First-principles data

We ran PET-OMat-S+D3(BJ) (machine-learned potential) on antimony replacing selenium (14-fold site) in La4N2Se3 [C2/c, No. 15] (site fraction 1/12) and found that its substitution energy E_sub is 3.21 eV.

We ran v2-sregTM on the (10-10) face of V2W [P-3m1, No. 164] (3.7 Å thick film) and found that its density of states within about 0.2 eV of the Fermi energy is 1.285 states/eV per atom.

We ran r²SCAN on the (110) face of CoAgAl2 [Fm-3m, No. 225] (4.2 Å thick film) and found that its mean nearest-neighbour distance is 2.468 Å, its z_max − z_min of the slab's atomic positions is 2.607 Å and its shortest interatomic contact is 2.393 Å.

We ran HSE06 on a neutral tellurium monovacancy in Hf3Te [P1, No. 1] (32-atom simulation cell) and found that its density of states within about 0.4 eV of the Fermi energy is 0.512 states/eV per atom.